DFT results

HgZnTe2 [I-42d, no. 122], at 1.5 GPa
functional: N12
calculated band gap: 0.28 eV

PbS [P4/nmm, no. 129]
functional: HSE06
calculated smallest direct gap: 1.406 eV
experimental value: PbS (rocksalt, Fm-3m): smallest direct gap 0.41 eV (300 K)

CuAg2Al [I4/mmm, no. 139]
functional: TM
formation energy: -0.03 eV per atom

SrCa2Se3 [P-3m1, no. 164]
functional: PBEsol+SOC
calculated smallest direct gap: 2.700 eV